Computed values

r2SCAN run on KNb3O8 in No. 63 (remark: with a line 72% as strong at 888 cm⁻¹) finished: strongest Raman line between 700 and 1400 cm⁻¹ = 962 cm⁻¹